First-principles data

1. hexagonal SrAgAs(11-20) [P63/mmc, hexagonal], 6.7 Å thick: DFT (LDA) electron work function 4.3 eV